At the HISS level, Na2CuAsTe4 (I-42m) (remark: doubtful) shows a theoretical direct gap E_g,dir of 0.732 eV.